compound; space group; system; method; remark; conduction band minimum below the vacuum level [eV]; experimental value
NaNO2; Imm2; (0 1 0) surface, film thickness 10.8 Å; HSE06@PBE; -; 3.66; -
HfZrO4; P21; (001) surface, 10.5 Å film; LAK; -; 1.50; -
MgTiO3; -; (0001) film, about 9 Å thick, with Sr for the outermost Mg; r²SCAN+rVV10; -; 0.41; -
In2GaP3; P3m1; (11-20) surface, film thickness 10.1 Å; GGA-PBEsol; -; 4.24; -
monoclinic ZrO2; P2_1/c; (0 1 0) surface, film thickness 5.2 Å; DFT-LDA; -; 1.96; ZrO2 (phase not stated): electron affinity = 2.07 eV
MgBi2O6; P42/mnm; (100) surface, 9.7 Å film; r²SCAN; -; 7.20; -
Janus PtSSe; -; ultrathin sheet, thickness of 2 layers; optB88-vdW; doubtful; 5.54; -
Bi4Sb2STe8; C2/m; sheet, 2 layers; r²SCAN+rVV10; -; 4.50; -